At the SevenNet-0 (machine-learned potential) level, spinel MgV$_{2}$O$_{4}$ (space group Fd$\bar{3}$m) (+1.6% [001] uniaxial strain, lateral dimensions fixed) (remark: not the ground state; without LO-TO splitting) shows a highest Γ-point phonon frequency of 581 cm^-1.
According to PBEsol, TaVNi$_{6}$ (space group Cmmm) has a DOS within ~0.2 eV of E$_{F}$ of 0.553 states/eV per atom.